Calculated properties

Crystal & Theory & Remark & Energy of reaction with all species adsorbed separately [eV] \\
\hline
surface reaction Si$_2$H$_6$(ads) + F(ads) → SiH$_3$SiH$_2$(ads) + HF(ads) on Mo(111) & rev-vdW-DF2 & not checked against measurements & -0.06 \\